L12 YAl3 (Pm-3m) / r2SCAN / plasma frequency ωp: 6.06 eV / rms band velocity at the Fermi level: 10.0 ×10⁵ m/s / ρ0 × λ: 14.2 ×10⁻¹⁶ Ω m²